Computed values

| compound | space group | functional | result |
|---|---|---|---|
| WO3 | Pnma, No. 62 | DFT (r2SCAN) | electrons per atom (filled shells, W 5d) 3.0; band centre from the valence band top (filled shells, W 5d) -4.42 eV; electrons per atom (filled shells, O 2p) 4.8; band centre from the valence band top (filled shells, O 2p) -2.64 eV |
| Ga2SeS2 | Cc | DFT (r2SCAN) | electrons per atom (filled shells, Ga 4s) 1.0; band centre from the valence band top (filled shells, Ga 4s) -7.97 eV; electrons per atom (filled shells, Ga 4p) 1.7; electrons per atom (filled shells, Se 4p) 4.5; band centre from the valence band top (filled shells, Se 4p) -2.18 eV; electrons per atom (filled shells, S 3p) 4.5 |
| LaNiCuIn2 | P4/nmm, No. 129 | DFT (r2SCAN) | electrons per atom (filled shells, La 5d) 2.1; band centre from the Fermi level (filled shells, La 5d) -2.09 eV; electrons per atom (filled shells, La 4f) 0.1; band centre from the Fermi level (filled shells, La 4f) -1.46 eV; electrons per atom (filled shells, Ni 3d) 8.9; band centre from the Fermi level (filled shells, Ni 3d) -1.50 eV |
| LaRh4In6 | I-42m | DFT (r2SCAN) | electrons per atom (filled shells, In 5s) 1.2; band centre from the Fermi level (filled shells, In 5s) -5.35 eV; electrons per atom (filled shells, In 5p) 1.8; band centre from the Fermi level (filled shells, In 5p) -2.72 eV |
| Mn3Fe2O8 | C2/m, No. 12 | r²SCAN+U | electrons per atom (filled shells, Mn 3d) 4.8; band centre from the valence band top (filled shells, Mn 3d) -5.41 eV; electrons per atom (filled shells, Fe 3d) 6.1; band centre from the valence band top (filled shells, Fe 3d) -3.96 eV; electrons per atom (filled shells, O 2p) 5.0; band centre from the valence band top (filled shells, O 2p) -4.66 eV |
| YRhIr | Imma, No. 74 | DFT (r2SCAN) | electrons per atom (filled shells, Y 4d) 2.1; band centre from the Fermi level (filled shells, Y 4d) -2.79 eV; electrons per atom (filled shells, Rh 4d) 8.3; band centre from the Fermi level (filled shells, Rh 4d) -2.70 eV; electrons per atom (filled shells, Ir 5d) 8.0; band centre from the Fermi level (filled shells, Ir 5d) -2.94 eV |
| shandite-type Pd3Tl2S2 | - | DFT (r2SCAN) | electrons per atom (filled shells, Pd 4d) 9.1; band centre from the Fermi level (filled shells, Pd 4d) -3.09 eV; electrons per atom (filled shells, Tl 6s) 1.6; band centre from the Fermi level (filled shells, Tl 6s) -6.00 eV; electrons per atom (filled shells, Tl 6p) 1.5; band centre from the Fermi level (filled shells, Tl 6p) -3.38 eV |
| LaZrAl4 | F-43m, No. 216 | DFT (r2SCAN) | electrons per atom (filled shells, Al 3p) 2.2; band centre from the Fermi level (filled shells, Al 3p) -3.31 eV |
| MnSb3(PO4)6 | P1, No. 1 | r²SCAN+U | electrons per atom (filled shells, Mn 3d) 4.8; band centre from the valence band top (filled shells, Mn 3d) -3.66 eV; electrons per atom (filled shells, Sb 5s) 0.6; band centre from the valence band top (filled shells, Sb 5s) -11.56 eV; electrons per atom (filled shells, Sb 5p) 1.1; band centre from the valence band top (filled shells, Sb 5p) -8.14 eV |
| YTa2Fe9 | R-3m | DFT (r2SCAN) | electrons per atom (filled shells, Y 4d) 2.4; band centre from the Fermi level (filled shells, Y 4d) -2.47 eV; electrons per atom (filled shells, Ta 5d) 4.0; band centre from the Fermi level (filled shells, Ta 5d) -2.68 eV; electrons per atom (filled shells, Fe 3d) 6.8; band centre from the Fermi level (filled shells, Fe 3d) -2.53 eV |
| CsK2SbI6 | R3, No. 146 | r²SCAN+rVV10 | electrons per atom (filled shells, Cs 5p) 6.0; band centre from the valence band top (filled shells, Cs 5p) -7.44 eV; electrons per atom (filled shells, K 3p) 6.0; band centre from the valence band top (filled shells, K 3p) -12.76 eV; electrons per atom (filled shells, Sb 5s) 2.0; band centre from the valence band top (filled shells, Sb 5s) -7.76 eV |
| cubic antiperovskite Mn3InN | - | DFT (r2SCAN) | electrons per atom (filled shells, Mn 3d) 5.5; band centre from the Fermi level (filled shells, Mn 3d) -3.21 eV; electrons per atom (filled shells, In 5s) 1.4; band centre from the Fermi level (filled shells, In 5s) -6.62 eV; electrons per atom (filled shells, In 5p) 2.8; band centre from the Fermi level (filled shells, In 5p) -3.25 eV |
| ScCoSb | F-43m | DFT (r2SCAN) | electrons per atom (filled shells, Sb 5p) 3.9; band centre from the Fermi level (filled shells, Sb 5p) -3.33 eV |
| rhombohedral PbNb2O6 | R3m | DFT (r2SCAN) | electrons per atom (filled shells, Pb 6s) 1.8; band centre from the valence band top (filled shells, Pb 6s) -5.27 eV; electrons per atom (filled shells, Pb 6p) 0.8; band centre from the valence band top (filled shells, Pb 6p) -2.55 eV; electrons per atom (filled shells, Nb 4d) 2.5; band centre from the valence band top (filled shells, Nb 4d) -3.61 eV |
| Li3US4 | P2/c, No. 13 | DFT (r2SCAN) | electrons per atom (filled shells, U 6d) 2.7; electrons per atom (filled shells, U 5f) 2.8; band centre from the valence band top (filled shells, U 5f) -0.91 eV; electrons per atom (filled shells, S 3p) 4.7; band centre from the valence band top (filled shells, S 3p) -1.98 eV |
| PbB5O7F3 | Cmc21 | DFT (r2SCAN) | electrons per atom (filled shells, O 2p) 4.9; band centre from the valence band top (filled shells, O 2p) -3.34 eV; electrons per atom (filled shells, F 2p) 5.5; band centre from the valence band top (filled shells, F 2p) -3.74 eV |